{"formula": "Cu3GaZr2", "sg": "#69", "xc": "r2SCAN meta-GGA", "EFG Vzz (Ga) [×10²¹ V/m²]": 9.35, "Ga quadrupolar asymmetry parameter ηQ": 0.07, "size of the Ga NMR quadrupolar coupling CQ [MHz]": 38.7, "highest Ga NQR frequency [MHz]": 19.3}
{"formula": "Cl5K2Te", "sg": "#63", "xc": "r²SCAN+rVV10", "EFG Vzz (K) [×10²¹ V/m²]": 1.20, "K quadrupolar asymmetry parameter ηQ": 0.07, "size of the K NMR quadrupolar coupling CQ [MHz]": 1.75, "highest K NQR frequency [MHz]": 0.877, "EFG Vzz (Te) [×10²¹ V/m²]": -92.8, "Te quadrupolar asymmetry parameter ηQ": 0.03}
{"formula": "WMo2Ga8", "sg": "C2/m", "xc": "r2SCAN meta-GGA", "EFG Vzz (W) [×10²¹ V/m²]": -23.3, "W quadrupolar asymmetry parameter ηQ": 0.02, "EFG Vzz (Mo) [×10²¹ V/m²]": -7.65, "Mo quadrupolar asymmetry parameter ηQ": 0.35, "size of the Mo NMR quadrupolar coupling CQ [MHz]": 4.07, "highest Mo NQR frequency [MHz]": 1.19}
{"formula": "YPd3Ge2", "sg": "P63/mmc", "xc": "r2SCAN meta-GGA", "EFG Vzz (Y) [×10²¹ V/m²]": -2.45, "Y quadrupolar asymmetry parameter ηQ": 0.00, "EFG Vzz (Ge) [×10²¹ V/m²]": 5.32, "Ge quadrupolar asymmetry parameter ηQ": 0.00, "size of the Ge NMR quadrupolar coupling CQ [MHz]": 25.2, "highest Ge NQR frequency [MHz]": 4.20}
{"formula": "Mn4CoRu3", "sg": "P4/mmm", "xc": "r2SCAN meta-GGA", "EFG Vzz (Co) [×10²¹ V/m²]": 0.61, "Co quadrupolar asymmetry parameter ηQ": 0.00, "size of the Co NMR quadrupolar coupling CQ [MHz]": 6.17, "highest Co NQR frequency [MHz]": 1.32}
{"formula": "Ca6ZnIn", "sg": "I4/mmm", "xc": "r2SCAN meta-GGA", "EFG Vzz (Zn) [×10²¹ V/m²]": -1.48, "Zn quadrupolar asymmetry parameter ηQ": 0.00, "size of the Zn NMR quadrupolar coupling CQ [MHz]": 4.37, "highest Zn NQR frequency [MHz]": 1.31, "EFG Vzz (In) [×10²¹ V/m²]": 2.64, "In quadrupolar asymmetry parameter ηQ": 0.00}
{"formula": "InNi9Sc2", "sg": "#166", "xc": "r2SCAN meta-GGA", "EFG Vzz (Sc) [×10²¹ V/m²]": 1.22, "Sc quadrupolar asymmetry parameter ηQ": 0.00, "size of the Sc NMR quadrupolar coupling CQ [MHz]": 6.47, "highest Sc NQR frequency [MHz]": 1.39, "EFG Vzz (In) [×10²¹ V/m²]": 10.7, "In quadrupolar asymmetry parameter ηQ": 0.00}
{"formula": "C7H13BCl3NTi", "sg": "#4", "xc": "r²SCAN+rVV10", "EFG Vzz (N) [×10²¹ V/m²]": 4.25, "N quadrupolar asymmetry parameter ηQ": 0.70, "size of the N NMR quadrupolar coupling CQ [MHz]": 2.10, "highest N NQR frequency [MHz]": 1.94, "EFG Vzz (Ti) [×10²¹ V/m²]": -2.19, "Ti quadrupolar asymmetry parameter ηQ": 0.86}
{"formula": "CrIrTi2", "sg": "#123", "xc": "r2SCAN meta-GGA", "EFG Vzz (Ti) [×10²¹ V/m²]": 1.33, "Ti quadrupolar asymmetry parameter ηQ": 0.79, "size of the Ti NMR quadrupolar coupling CQ [MHz]": 7.93, "highest Ti NQR frequency [MHz]": 1.58, "EFG Vzz (Cr) [×10²¹ V/m²]": -2.84, "Cr quadrupolar asymmetry parameter ηQ": 0.00}
{"formula": "BaGeLi2S3Te", "sg": "#8", "xc": "r²SCAN+rVV10", "EFG Vzz (Li) [×10²¹ V/m²]": 0.145, "Li quadrupolar asymmetry parameter ηQ": 0.21, "size of the Li NMR quadrupolar coupling CQ [MHz]": 0.140, "highest Li NQR frequency [MHz]": 0.070, "EFG Vzz (Ba) [×10²¹ V/m²]": -2.28, "Ba quadrupolar asymmetry parameter ηQ": 0.92}
{"formula": "V6WGe", "sg": "Amm2", "xc": "r2SCAN meta-GGA", "EFG Vzz (W) [×10²¹ V/m²]": -12.9, "W quadrupolar asymmetry parameter ηQ": 0.17, "EFG Vzz (Ge) [×10²¹ V/m²]": -2.78, "Ge quadrupolar asymmetry parameter ηQ": 0.30, "size of the Ge NMR quadrupolar coupling CQ [MHz]": 13.2, "highest Ge NQR frequency [MHz]": 2.18}
{"formula": "LaInF6", "sg": "Fm-3m", "xc": "r2SCAN meta-GGA", "EFG Vzz (La) [×10²¹ V/m²]": 0.00, "EFG Vzz (In) [×10²¹ V/m²]": 0.00, "EFG Vzz (F) [×10²¹ V/m²]": 8.32, "F quadrupolar asymmetry parameter ηQ": 0.00}
{"formula": "BaIn4LaRh2", "sg": "#38", "xc": "r2SCAN meta-GGA", "EFG Vzz (Ba) [×10²¹ V/m²]": -4.64, "Ba quadrupolar asymmetry parameter ηQ": 0.89, "size of the Ba NMR quadrupolar coupling CQ [MHz]": 26.5, "highest Ba NQR frequency [MHz]": 14.9, "EFG Vzz (La) [×10²¹ V/m²]": 6.35, "La quadrupolar asymmetry parameter ηQ": 0.40}
{"formula": "Hf4Ir7Si6", "sg": "#229", "xc": "r2SCAN meta-GGA", "EFG Vzz (Hf) [×10²¹ V/m²]": 47.2, "Hf quadrupolar asymmetry parameter ηQ": 0.00, "size of the Hf NMR quadrupolar coupling CQ [MHz]": 3846, "highest Hf NQR frequency [MHz]": 824, "EFG Vzz (Si) [×10²¹ V/m²]": 0.73, "Si quadrupolar asymmetry parameter ηQ": 0.00}
{"formula": "BaCuMgSn2", "sg": "#119", "xc": "r2SCAN meta-GGA", "EFG Vzz (Ba) [×10²¹ V/m²]": 3.38, "Ba quadrupolar asymmetry parameter ηQ": 0.00, "size of the Ba NMR quadrupolar coupling CQ [MHz]": 19.3, "highest Ba NQR frequency [MHz]": 9.65, "EFG Vzz (Mg) [×10²¹ V/m²]": -0.73, "Mg quadrupolar asymmetry parameter ηQ": 0.00}
{"formula": "ordered Mg0.5Cd0.5Te", "sg": "#122", "xc": "r²SCAN+rVV10", "EFG Vzz (Mg) [×10²¹ V/m²]": -0.054, "Mg quadrupolar asymmetry parameter ηQ": 0.00, "size of the Mg NMR quadrupolar coupling CQ [MHz]": 0.260, "highest Mg NQR frequency [MHz]": 0.078, "EFG Vzz (Cd) [×10²¹ V/m²]": 0.18, "Cd quadrupolar asymmetry parameter ηQ": 0.00}
{"formula": "C6H8Ag2N4O6S", "sg": "#2", "xc": "r²SCAN+rVV10", "EFG Vzz (S) [×10²¹ V/m²]": 0.60, "S quadrupolar asymmetry parameter ηQ": 0.83, "size of the S NMR quadrupolar coupling CQ [MHz]": 1.01, "highest S NQR frequency [MHz]": 0.563}
{"formula": "K2Co(C2O4)2·6H2O", "sg": "#14", "xc": "r²SCAN+U+rVV10", "EFG Vzz (K) [×10²¹ V/m²]": 1.98, "K quadrupolar asymmetry parameter ηQ": 0.39, "size of the K NMR quadrupolar coupling CQ [MHz]": 2.88, "highest K NQR frequency [MHz]": 1.48, "EFG Vzz (Co) [×10²¹ V/m²]": -11.1, "Co quadrupolar asymmetry parameter ηQ": 0.62}
{"formula": "AcHLiN", "sg": "#129", "xc": "r2SCAN meta-GGA", "EFG Vzz (N) [×10²¹ V/m²]": -0.056, "N quadrupolar asymmetry parameter ηQ": 0.00, "size of the N NMR quadrupolar coupling CQ [MHz]": 0.028, "highest N NQR frequency [MHz]": 0.021, "EFG Vzz (H) [×10²¹ V/m²]": -0.089, "H quadrupolar asymmetry parameter ηQ": 0.00}
{"formula": "F4FeNi", "sg": "#30", "xc": "r²SCAN+U", "EFG Vzz (Ni) [×10²¹ V/m²]": 0.57, "Ni quadrupolar asymmetry parameter ηQ": 0.14, "size of the Ni NMR quadrupolar coupling CQ [MHz]": 2.24, "highest Ni NQR frequency [MHz]": 1.12, "EFG Vzz (Fe) [×10²¹ V/m²]": 19.8, "Fe quadrupolar asymmetry parameter ηQ": 0.09}
{"formula": "SrY2AgAu2In3", "sg": "Amm2", "xc": "r2SCAN meta-GGA", "EFG Vzz (Sr) [×10²¹ V/m²]": -3.07, "Sr quadrupolar asymmetry parameter ηQ": 0.27, "size of the Sr NMR quadrupolar coupling CQ [MHz]": 22.6, "highest Sr NQR frequency [MHz]": 3.75, "EFG Vzz (Y) [×10²¹ V/m²]": 3.07, "Y quadrupolar asymmetry parameter ηQ": 0.34}
{"formula": "GaPt5Ti6", "sg": "#12", "xc": "r2SCAN meta-GGA", "EFG Vzz (Ga) [×10²¹ V/m²]": -7.30, "Ga quadrupolar asymmetry parameter ηQ": 0.07, "size of the Ga NMR quadrupolar coupling CQ [MHz]": 30.2, "highest Ga NQR frequency [MHz]": 15.1}
{"formula": "Sr3Cu2Fe2O5S2", "sg": "I4/mmm", "xc": "r2SCAN meta-GGA", "EFG Vzz (Cu) [×10²¹ V/m²]": 0.169, "Cu quadrupolar asymmetry parameter ηQ": 0.01, "size of the Cu NMR quadrupolar coupling CQ [MHz]": 0.898, "highest Cu NQR frequency [MHz]": 0.449, "EFG Vzz (Fe) [×10²¹ V/m²]": 5.83, "Fe quadrupolar asymmetry parameter ηQ": 0.00}
{"formula": "Ca2Ge3Pd4", "sg": "#64", "xc": "r2SCAN meta-GGA", "EFG Vzz (Ca) [×10²¹ V/m²]": 1.03, "Ca quadrupolar asymmetry parameter ηQ": 0.20, "size of the Ca NMR quadrupolar coupling CQ [MHz]": 1.02, "highest Ca NQR frequency [MHz]": 0.217}
{"formula": "Al2Au3CuZr2", "sg": "#156", "xc": "r2SCAN meta-GGA", "EFG Vzz (Cu) [×10²¹ V/m²]": 1.14, "Cu quadrupolar asymmetry parameter ηQ": 0.00, "size of the Cu NMR quadrupolar coupling CQ [MHz]": 6.06, "highest Cu NQR frequency [MHz]": 3.03}
{"formula": "Cs2TlScF6", "sg": "Fm-3m", "xc": "r2SCAN meta-GGA", "EFG Vzz (Cs) [×10²¹ V/m²]": 0.00, "EFG Vzz (Tl) [×10²¹ V/m²]": 0.00, "EFG Vzz (Sc) [×10²¹ V/m²]": 0.00, "EFG Vzz (F) [×10²¹ V/m²]": 2.34, "F quadrupolar asymmetry parameter ηQ": 0.00}
{"formula": "CaGe2Mg4", "sg": "#136", "xc": "r2SCAN meta-GGA", "EFG Vzz (Ca) [×10²¹ V/m²]": 0.70, "Ca quadrupolar asymmetry parameter ηQ": 0.16, "size of the Ca NMR quadrupolar coupling CQ [MHz]": 0.688, "highest Ca NQR frequency [MHz]": 0.147, "EFG Vzz (Mg) [×10²¹ V/m²]": 0.70, "Mg quadrupolar asymmetry parameter ηQ": 0.92}
{"formula": "Ca2PaRb3Se6", "sg": "#12", "xc": "r²SCAN+rVV10", "EFG Vzz (Ca) [×10²¹ V/m²]": 0.69, "Ca quadrupolar asymmetry parameter ηQ": 0.20, "size of the Ca NMR quadrupolar coupling CQ [MHz]": 0.678, "highest Ca NQR frequency [MHz]": 0.145, "EFG Vzz (Pa) [×10²¹ V/m²]": 6.29, "Pa quadrupolar asymmetry parameter ηQ": 0.10}
{"formula": "C20H12ClFO2S", "sg": "#2", "xc": "r²SCAN+rVV10", "EFG Vzz (S) [×10²¹ V/m²]": -19.7, "S quadrupolar asymmetry parameter ηQ": 0.19, "size of the S NMR quadrupolar coupling CQ [MHz]": 33.0, "highest S NQR frequency [MHz]": 16.6, "EFG Vzz (Cl) [×10²¹ V/m²]": 34.9, "Cl quadrupolar asymmetry parameter ηQ": 0.09}
{"formula": "O6Ra2SnZr", "sg": "#225", "xc": "r2SCAN meta-GGA", "EFG Vzz (Ra) [×10²¹ V/m²]": 0.00, "EFG Vzz (Zr) [×10²¹ V/m²]": 0.00, "EFG Vzz (Sn) [×10²¹ V/m²]": 0.00, "EFG Vzz (O) [×10²¹ V/m²]": 5.82, "O quadrupolar asymmetry parameter ηQ": 0.00, "size of the O NMR quadrupolar coupling CQ [MHz]": 3.60}
{"formula": "BH6Rb3", "sg": "#36", "xc": "r2SCAN meta-GGA", "EFG Vzz (B) [×10²¹ V/m²]": -0.075, "B quadrupolar asymmetry parameter ηQ": 0.33, "size of the B NMR quadrupolar coupling CQ [MHz]": 0.074, "highest B NQR frequency [MHz]": 0.038}
{"formula": "Sr2Ag4InSn3", "sg": "P-4m2", "xc": "r2SCAN meta-GGA", "EFG Vzz (Sr) [×10²¹ V/m²]": 2.22, "Sr quadrupolar asymmetry parameter ηQ": 0.35, "size of the Sr NMR quadrupolar coupling CQ [MHz]": 16.4, "highest Sr NQR frequency [MHz]": 2.70, "EFG Vzz (In) [×10²¹ V/m²]": -7.36, "In quadrupolar asymmetry parameter ηQ": 0.00}